DFT results

At the Boltzmann equation in r2SCAN+U, with O's mass set to 160 level, V2SrO5 (Pmmn, No. 59) (temperature: 300, grain: 50, mass of: O, mass: 160.0) (remark: without scattering by spins) shows a Tr(κph)/3 at T = 300 K from the phonon Boltzmann equation at the r2SCAN+U level, with one atomic species assigned a different mass of 3.63 W m⁻¹ K⁻¹, a largest principal value of the r2SCAN+U BTE lattice thermal conductivity tensor at 300 K after mass substitution on one element of 5.25 W m⁻¹ K⁻¹, a lattice thermal conductivity along the least conductive direction at 300 K (BTE, r2SCAN+U, atomic mass of one element modified) of 2.19 W m⁻¹ K⁻¹, a r²SCAN+U Boltzmann-transport phonon thermal conductivity anisotropy factor (maximum/minimum) at 300 K with one element's atomic mass altered of 2.39, a directionally averaged lattice thermal conductivity of the isotopically pure crystal at 300 K from the Boltzmann transport equation using r²SCAN+U, with an altered atomic mass for one element of 3.64 W m⁻¹ K⁻¹ and a κL along a at 300 K (r2SCAN+U BTE, one element's mass changed) of 5.25 W m⁻¹ K⁻¹. At the optB86b-vdW level, Bi2ZrH (R3m, No. 160) shows a formation energy of -0.3 eV atom⁻¹. As measured, P4S3 (α, Pnma) has a bulk modulus of 5.9 GPa (298 K, isothermal). According to r2SCAN+rVV10, P4S3 (Pnma, No. 62) has a B0 of 11 GPa. At the DFT-r2SCAN level, an orthorhombic TiBaO3(1 1 1) slab (remark: may be polar) shows a surface energy of 1.4 J m-2.